RPBE predicts that P segregated to a substitutional site at the Σ5 (310)[001] STGB in fcc Cu (boundary area 0.20 nm² per phosphorus atom, laterally clamped tension normal to the boundary at 0 K, bicrystal with 40 sites, least width 3.6 Å, boundary spacing 12 Å, clean bicrystal length as gauge length, tension counted positive) has a normal stress (at 12% strain) of 6.7 GPa and a normal stress (at 15% strain) of 6.2 GPa.
PBEsol gives Ga substituting for Al at the Σ7 (321)[-111] symmetric tilt grain boundary in fcc Al (boundary area 0.30 nm² per gallium atom, laterally clamped tension normal to the boundary at 0 K, bicrystal with 52 sites, least width 4.9 Å, boundary spacing 14 Å, clean bicrystal length as gauge length, tension counted positive) (remark: a rearranged structure's, as it has already given way in part) a normal stress (at 15% strain) of 7.9 GPa, a normal stress (at 18% strain) of 8.6 GPa, a normal stress (at 21% strain) of 9.1 GPa, a normal stress (at 21.75% strain) of 9.2 GPa, a normal stress (at 24% strain) of 7.6 GPa and a normal stress (at 27% strain) of 7.9 GPa.